Simulation summary

With DFT-PBEsol, we obtain for BaCd<sub>2</sub>(110) surface (space group Imma, no. 74) (8.8 Å film) a density of states N(E) averaged over approximately E<sub>F</sub> ± 0.2 eV of 0.884 states/eV per atom.

Calculations on the (10-11) surface of La2Pd6Sn (space group P-3m1) (3.9 Å film) with mBEEF yield a density of states N(E) averaged over approximately E<sub>F</sub> ± 0.2 eV of 0.395 states/eV per atom.

Calculations on KMnTe<sub>2</sub>(100) surface (space group I-4m2, no. 119) (4.3 Å film) with TM yield a density of states N(E) averaged over approximately E<sub>F</sub> ± 0.2 eV of 0.289 states/eV per atom, a near-E<sub>F</sub> spin polarization of 96.90 % and a maximum local spin moment of 3.857 μ_B.

With optB88-vdW, we obtain for Zr<sub>2</sub>Sn (space group I4/mcm, no. 140) a density of states N(E) averaged over approximately E<sub>F</sub> ± 0.2 eV of 0.534 states/eV per atom.

With DFT-PBEsol, we obtain for ScAlGe(010) surface (space group Cmcm, no. 63) (19.6 Å film) a density of states N(E) averaged over approximately E<sub>F</sub> ± 0.2 eV of 0.345 states/eV per atom.

With DFT-PBEsol, we obtain for RbCo<sub>2</sub>Se<sub>2</sub>(101) surface (space group I4/mmm, no. 139) (7.4 Å film) a density of states N(E) averaged over approximately E<sub>F</sub> ± 0.2 eV of 0.820 states/eV per atom and a maximum local spin moment of 0.000 μ_B.

With HISS, we obtain for the (010) surface of Zr3C2O (space group C2/m) (4.9 Å film) a density of states N(E) averaged over approximately E<sub>F</sub> ± 0.2 eV of 0.206 states/eV per atom.

Calculations on the (100) surface of NbSi2C3 (space group Imm2) (9.4 Å film) with r2SCAN+SOC yield a density of states N(E) averaged over approximately E<sub>F</sub> ± 0.2 eV of 0.288 states/eV per atom.

Calculations on a (001) surface slab of Fe<sub>4</sub>Al<sub>3</sub> (about 10 Å thick ({100} on the underlying cubic axes)) with HISS yield a density of states N(E) averaged over approximately E<sub>F</sub> ± 0.2 eV of 0.259 states/eV per atom, a near-E<sub>F</sub> spin polarization of -27.13 % and a maximum local spin moment of 2.915 μ_B.

With DFT (r2SCAN), we obtain for the (100) surface of Cu3InSe4 (space group I-42m) (14.0 Å film) a density of states N(E) averaged over approximately E<sub>F</sub> ± 0.2 eV of 0.626 states/eV per atom.

With LDA (VWN), we obtain for LaSnSe(100) surface (space group P4/nmm, no. 129) (16.7 Å film) (remark: doubtful) a density of states N(E) averaged over approximately E<sub>F</sub> ± 0.2 eV of 0.452 states/eV per atom.

Calculations on ordered CdSe<sub>0.5</sub>Te<sub>0.5</sub>(100) surface (space group P4/nmm, no. 129) (6.2 Å film) with PBEsol+D3(BJ) yield a density of states N(E) averaged over approximately E<sub>F</sub> ± 0.2 eV of 0.386 states/eV per atom.